r²SCAN predicts that Ag1 Ca1 Sc1 Se3 (Cmcm, orthorhombic) has a scandium electric field gradient (V_zz) of 2.41 ×10²¹ V/m², an asymmetry parameter of the electric field gradient at Sc of 0.06, a magnitude of C_Q(Sc) of 12.8 MHz and a position of the highest-frequency peak in the scandium NQR spectrum of 2.75 MHz. r²SCAN gives B6 Nb1 Ta4 (Cmmm, orthorhombic) a niobium electric field gradient (V_zz) of 4.96 ×10²¹ V/m², an asymmetry parameter of the electric field gradient at Nb of 0.92, a magnitude of C_Q(Nb) of 38.4 MHz and a position of the highest-frequency peak in the niobium NQR spectrum of 5.94 MHz. r²SCAN gives Ni1 Rb1 S4 U1 (P2_1/m, monoclinic) a rubidium electric field gradient (V_zz) of 3.08 ×10²¹ V/m², an asymmetry parameter of the electric field gradient at Rb of 0.06, a magnitude of C_Q(Rb) of 9.96 MHz, a position of the highest-frequency peak in the rubidium NQR spectrum of 4.98 MHz, a nickel electric field gradient (V_zz) of 6.27 ×10²¹ V/m² and an asymmetry parameter of the electric field gradient at Ni of 0.56. r2SCAN+U gives green phase BaHo2CuO5 a barium electric field gradient (V_zz) of 11.5 ×10²¹ V/m², an asymmetry parameter of the electric field gradient at Ba of 0.06, a magnitude of C_Q(Ba) of 65.5 MHz, a position of the highest-frequency peak in the barium NQR spectrum of 32.8 MHz, a copper electric field gradient (V_zz) of -13.5 ×10²¹ V/m² and an asymmetry parameter of the electric field gradient at Cu of 0.02. r2SCAN+rVV10 predicts that KAs4O6Br (P6/mmm) has a bromine electric field gradient (V_zz) of 1.61 ×10²¹ V/m², an asymmetry parameter of the electric field gradient at Br of 0.00, a magnitude of C_Q(Br) of 12.0 MHz and a position of the highest-frequency peak in the bromine NQR spectrum of 6.01 MHz. r²SCAN predicts that Co1 Fe1 Si2 Zr1 (I-4m2, tetragonal) has a cobalt electric field gradient (V_zz) of 0.58 ×10²¹ V/m², an asymmetry parameter of the electric field gradient at Co of 0.00, a magnitude of C_Q(Co) of 5.85 MHz, a position of the highest-frequency peak in the cobalt NQR spectrum of 1.25 MHz, a silicon electric field gradient (V_zz) of 1.59 ×10²¹ V/m² and an asymmetry parameter of the electric field gradient at Si of 0.52. r²SCAN predicts that Au2 Ba6 Rh1 S1 (R3, rhombohedral) has a rhodium electric field gradient (V_zz) of -0.15 ×10²¹ V/m², an asymmetry parameter of the electric field gradient at Rh of 0.00, a sulfur electric field gradient (V_zz) of -0.25 ×10²¹ V/m², an asymmetry parameter of the electric field gradient at S of 0.00, a magnitude of C_Q(S) of 0.424 MHz and a position of the highest-frequency peak in the sulfur NQR spectrum of 0.212 MHz. r²SCAN predicts that Cu2 Ga7 Y3 (Cmmm, orthorhombic) has a copper electric field gradient (V_zz) of -1.29 ×10²¹ V/m², an asymmetry parameter of the electric field gradient at Cu of 0.55, a magnitude of C_Q(Cu) of 6.87 MHz and a position of the highest-frequency peak in the copper NQR spectrum of 3.60 MHz. r2SCAN+rVV10 predicts that C15H10BrClO (P-1) has an oxygen electric field gradient (V_zz) of -17.3 ×10²¹ V/m², an asymmetry parameter of the electric field gradient at O of 0.14, a magnitude of C_Q(O) of 10.7 MHz, a position of the highest-frequency peak in the oxygen NQR spectrum of 3.20 MHz, a bromine electric field gradient (V_zz) of 73.7 ×10²¹ V/m² and an asymmetry parameter of the electric field gradient at Br of 0.11. r²SCAN predicts that Ba1 Bi1 O6 Ta1 (P-31c, trigonal) has an oxygen electric field gradient (V_zz) of 7.39 ×10²¹ V/m², an asymmetry parameter of the electric field gradient at O of 0.24, a magnitude of C_Q(O) of 4.58 MHz and a position of the highest-frequency peak in the oxygen NQR spectrum of 1.36 MHz. r2SCAN+rVV10 gives (O2)ZrF5 (Cmmm) a zirconium electric field gradient (V_zz) of 1.83 ×10²¹ V/m², an asymmetry parameter of the electric field gradient at Zr of 0.55, a magnitude of C_Q(Zr) of 7.77 MHz and a position of the highest-frequency peak in the zirconium NQR spectrum of 2.22 MHz. r2SCAN+U predicts that CsFePO4·6H2O (Imm2) has a phosphorus electric field gradient (V_zz) of -0.102 ×10²¹ V/m² and an asymmetry parameter of the electric field gradient at P of 0.97.